Calculated properties

| Crystal | Symmetry | measured | Functional | Calculated energy band gap [eV] |
|---|---|---|---|---|
| ZnAu | P4/nmm | ZnAu (CsCl type, Pm-3m): band gap 0 eV (a metal, no gap) | HSE06 hybrid DFT | 0.0 |